Computed values

GGA-PBEsol predicts that CaSnO3 (R-3) (at 6 GPa) has a CBM effective mass of 0.38 m0.

rev-vdW-DF2 predicts that Pb₂ScNbO₆ (Pmm2) (remark: doubtful) has a CBM effective mass of 0.94 m0.